At the r2SCAN+rVV10//rev-vdW-DF2 level, solid Sn(PMe3)2Cl4 (2 formula units per primitive cell of the P21/c molecular crystal) (remark: the same calculation in rev-vdW-DF2 missed its lab check on differences between like compounds) shows an electronic sublimation energy (no vibrational corrections) of 157.7 kJ mol⁻¹ and a ΔH_subl at T = 298 K of 152.4 kJ mol⁻¹. At the r2SCAN with spin–orbit coupling level, Sc3Ni4Ge4 (Immm) (structure optimized with r2SCAN, axes chosen so that c > b > a) shows an areal ballistic conductance for transport normal to the (001) plane of 0.306 ×10¹⁵ S/m², an areal ballistic conductance for transport normal to the (100) plane of 0.383 ×10¹⁵ S/m², an areal ballistic conductance for transport normal to the (010) plane of 0.259 ×10¹⁵ S/m², an areal ballistic conductance for transport normal to the (110) plane of 0.359 ×10¹⁵ S/m², an areal ballistic conductance for transport normal to the (101) plane of 0.378 ×10¹⁵ S/m² and an areal ballistic conductance for transport normal to the (011) plane of 0.276 ×10¹⁵ S/m². According to rev-vdW-DF2, Al/Rh-terminated RhAl(110) with adsorbed C2H2 has a shortest C-Rh distance (adsorbate C, surface Rh) of 2.11 angstrom, a shortest C-Al distance (adsorbate C, surface Al) of 2.24 angstrom, a d(C–H) in the adsorbate of 1.10 angstrom and a d_C–C of the adsorbed species of 1.40 angstrom. According to r2SCAN meta-GGA, an O atom (bonded to 3 Ga; 2.58 Å from the defect) at an O vacancy (charge +2; the missing O was bonded to 1 In and 2 Ga; nearest metals Ga at 1.9 Å, Ga at 2.2 Å, In at 2.7 Å, Ga at 3.2 Å and Zn at 3.5 Å) in amorphous InGaZnO4 of low density (5.24 g/cm³) (remark: not checked against measurements; a learned potential made the glass; without the cell's charged background, about 0.2 eV higher per unit of positive charge; with the core hole its sign may differ) has an O 1s XPS binding energy shift (initial-state approximation) referenced to the mean of all O sites in the defect-free film of 0.83 eV and an initial-state contribution to the O 1s binding energy shift, referenced to the same atom with no defect present of 0.24 eV. At the harmonic transition-state theory on r2SCAN+rVV10//rev-vdW-DF2 level, the reaction Ru(C2H5)Cp(CO)2* → RuCp(CO)2* + C2H5* on Ru(0001) precovered with 1.9 (Cp) per nm² (periodic surface cell of 1.59 square nanometres) (remark: the same calculation in rev-vdW-DF2 missed its lab check on clean surfaces' barriers; may be too fast, as any rise to the separated fragments isn't counted) shows a log10 k_fwd (s⁻¹) at 200 °C of 6.3, a log10 k_fwd (s⁻¹) at 300 °C of 7.4, a log10 k_fwd (s⁻¹) at 400 °C of 8.2 and a common logarithm of the reaction probability per surface collision from the gas phase at 300 °C, layer blocking not included of 0.0. According to scalar-relativistic r2SCAN, a two-atom system of uncharged Ne and P in free space (lowest-energy electronic solution found) has a splitting between the two lowest-energy electron configurations found (R = 0.8 Å) of 0.83 eV, a splitting between the two lowest-energy electron configurations found (R = 0.9 Å) of 0.88 eV, a splitting between the two lowest-energy electron configurations found (R = 1.6 Å) of 0.83 eV, a splitting between the two lowest-energy electron configurations found (R = 1.8 Å) of 0.05 eV and a splitting between the two lowest-energy electron configurations found (R = 2 Å) of 0.78 eV. According to r2SCAN+rVV10, Zr(NMe2)4 adsorbed on fluorinated monoclinic ZrO2(-111), with 18.0 F per nm² (non-dissociative adsorption, θ = 0.75 nm⁻²) (remark: the surface is metastable, as it has a lower form; a bond of the surface opens) has a shortest adsorbate–surface Zr–F distance of 2.25 angstrom, a shortest adsorbate–surface N–Zr distance of 2.21 angstrom, a largest Δd(Zr-N) on adsorption of 0.361 angstrom, a largest Δd(C-N) on adsorption of 0.039 angstrom and a largest Δd(C-H) on adsorption of -0.011 angstrom. According to PBEsol ΔSCF on r2SCAN+rVV10 geometries, a C atom (in a molecule with no bond to the surface; bonded to 3 H and Si; one of 3 alike) of intact adsorbed trimethyl(pyrrolidino)silane on a-SiO2 (4.1 OH/nm²) (surface coverage 0.69 nm⁻²) (remark: its lab check passed, but had no case like this; one small patch, and a learned potential made the glass; the surface is metastable, as it has a lower form; at best metastable, as a reacted form is lower) has a C 1s BE (vs. E_vac of the adsorbate-free surface, one-point calibration to experiment) of 290.06 eV. At the PBE0-D3(BJ)//ωB97X-D3(BJ) level, the unimolecular decomposition of GeH(NH2)3(g) to Ge(NH2)3(g) and H(g) (remark: not checked against measurements) shows a bond dissociation energy at 0 K of 3.27 eV. According to ωB97M-V//ωB97X-D3(BJ), the gas-phase dissociation CoF(OH)⁻ → CoF + OH⁻ (remark: not checked against measurements; a ground state's spin is unsure; spin-contaminated) has a fragmentation energy at 0 K of 4.12 eV. According to r2SCAN-D4//ωB97X-D3(BJ), the gas-phase dissociative electron attachment e⁻ + WOCl4(SMe2) → WOCl4⁻ + Me2S (remark: not checked against measurements) has a 0 K thermochemical threshold energy of -2.68 eV. At the rev-vdW-DF2//r2SCAN+rVV10 level, the etch step (*Si)GeI3 + HF(g) → *SiH + GeI3F(g) (HF breaking the last Ge-Si back bond) on (111) surface of silicon with one H atop every top-layer Si atom (in-plane supercell area: 1.15 nm2) (remark: not checked against measurements) shows a reactant adsorption energy before reaction (negative means binding) of -0.24 eV, a net reaction energy including product desorption, relative to the separated reactants of 0.31 eV, a ΔE from separated reactants to adsorbed products, prior to desorption of -0.02 eV and a desorption energy of the volatile product of 0.33 eV. At the r2SCAN+rVV10 level, a shorted capacitor of tetragonal (P4mm) KNbO3 (001) between Au(001) electrodes (17 cation planes thick, ending in KO, fcc Au strained to fit the film, abrupt single-domain model, planes counted from the interface that the polarization points away from) (remark: not checked against measurements) shows an average Bader charge of the cations in cation plane 1 of 0.81 e, an average Bader charge of the cations in cation plane 2 of 2.85 e, an average Bader charge of the cations in cation plane 3 of 0.83 e, an average Bader charge of the cations in cation plane 4 of 2.86 e, an average Bader charge of the cations in cation plane 5 of 0.83 e and an average Bader charge of the cations in cation plane 6 of 2.86 e. According to PBE0-D3(BJ)//ωB97X-D3(BJ), the reaction CClBr2(g) + e⁻ → CClBr⁺(g) + Br(g) + 2e⁻ (remark: not checked against measurements) has a 0 K thermochemical threshold energy of 11.28 eV. At the optB88-vdW//rev-vdW-DF2 level, the reaction CoCp(CO)2(g) + 2 Al(C2H5)3(g) → CoAl(s) + Al(C2H5)2Cp(g) + 2 C2H4(g) + 2 C2H6(g) + 2 CO(g) (remark: this method missed its lab check, putting depositions too far uphill) shows a reaction energy without zero-point or thermal corrections of 0.55 eV, a free energy of reaction, ΔGr, at 200 °C and a partial pressure of 1 bar for each gas of -2.04 eV, a free energy of reaction, ΔGr, at 300 °C and a partial pressure of 1 bar for each gas of -2.54 eV and a free energy of reaction, ΔGr, at 400 °C and a partial pressure of 1 bar for each gas of -3.02 eV. According to r2SCAN meta-GGA, Au_W at the unstable stacking fault along the 1/2[11-1] slip path on (112) in wolfram (Im-3m) has a Bader charge on Au at the site closest to the fault plane of -1.07 e, a shortest interatomic distance from Au at the site adjacent to the fault plane (closest site) of 2.726 angstrom, a Q_Bader(Au), far from the fault of -1.07 e, an Au nearest-neighbour distance far from the fault plane of 2.792 angstrom and a V_rel (far from the fault) of 1.4 Å3. At the PBEsol + harmonic transition-state theory on rescaled r2SCAN geometries and vibrations level, O hopping between interstitial positions in tantalum(III) nitride (P-62m) (migration through the N site with O kicking out its occupant, in the [001] direction of maximum diffusivity, H2O/H2 atmosphere at 1 bar per gas, extrapolated from infinite dilution without compound formation) (remark: not checked against measurements; a lower path may have been missed) shows a log₁₀ of the permeability Φ (atoms m⁻¹ s⁻¹) at 100 °C of -47.2, a log₁₀ of the permeability Φ (atoms m⁻¹ s⁻¹) at 400 °C of -16.8 and a log₁₀ of the permeability Φ (atoms m⁻¹ s⁻¹) at 800 °C of -2.6. According to LAK on r2SCAN geometries, an O atom (bonded to 2 In and 1 Ga at 1.86 to 2.20 Å) in amorphous In-Ga-Zn oxide (In:Ga:Zn = 3:1:1) (defect-free, quenched sample 2) (remark: such values missed their lab check; a learned potential made the glass) has a ¹⁷O quadrupole coupling constant (C_Q) of 4.59 MHz. At the r2SCAN meta-GGA level, wurtzite AlN alloyed with Sc at 41.7% of the cation sites ((0001) film, εxx = εyy = 0%, single SQS cell (Al28Sc20N48), single ferroelectric domain) (remark: not checked against measurements; functionals disagree widely) shows a piezoelectric stress coefficient e33 of 2.70 C/m². At the r2SCAN+rVV10 level, (Mg, Mo)-codoped w-GaN with Mg on 6.25% and Mo on 2.08% of cation sites (relaxed lattice parameters and positions (zero stress), one Ga44Mg3MoN48 SQS, no configurational averaging) (remark: not checked against measurements) shows a square of the thickness-mode electromechanical coupling factor kt of 2.0 %. At the r2SCAN meta-GGA level, (Ca, Hf)-codoped w-AlN with Ca on 8.33% and Hf on 8.33% of cation sites ((0001) film, εxx = εyy = +2%, single SQS cell (Al40Ca4Hf4N48), single ferroelectric domain) (remark: the same calculation in r2SCAN+rVV10 missed its lab check) shows an effective thin-film piezoelectric coefficient d33,f (substrate-clamped, along the surface normal) of 8.89 pm/V. At the rev-vdW-DF2 level, CCHC adsorbed on Ir(211) (remark: this method missed its lab check) shows a formation energy referenced to gas-phase CH4 and H2 of 3.23 eV. At the DFT-LDA level, Hf0.5Zr0.5O2:Ge (Pca2₁, Ge on 9.38% of cation sites) (stress-free, one Zr15Hf14Ge3O64 SQS, homogeneous ferroelectric reversal along the tetragonal-mediated path) (remark: not checked against measurements) shows a barrier height for polarization switching of 28.6 meV per formula unit, a ΔE between final and initial polarization states, E_final − E_initial, with dopants kept on their original sites of 17.8 meV per formula unit and a half the switched polarization along c of 44.9 μC/cm2. According to r2SCAN meta-GGA, YRuB2 (Pnma) (r2SCAN-optimized geometry with lattice parameters b < a < c) has an areal ballistic conductance for transport normal to the (001) plane of 0.323 ×10¹⁵ S/m², an areal ballistic conductance for transport normal to the (100) plane of 0.353 ×10¹⁵ S/m², an areal ballistic conductance for transport normal to the (010) plane of 0.379 ×10¹⁵ S/m², an areal ballistic conductance for transport normal to the (110) plane of 0.353 ×10¹⁵ S/m², an areal ballistic conductance for transport normal to the (101) plane of 0.347 ×10¹⁵ S/m² and an areal ballistic conductance for transport normal to the (011) plane of 0.363 ×10¹⁵ S/m².